At the r2SCAN+rVV10 level, ZrGeTe3 (Pnma) shows an electron effective mass along the b axis of 0.17 m_e, an effective electron mass in the c direction of 2.2 m_e and an effective electron mass in the a direction of 3.7 m_e.
At the r2SCAN+rVV10 level, KAgAl2Br8 (P-3) shows an ab-plane effective electron mass of 0.37 m_e and an effective electron mass in the c direction of 0.35 m_e.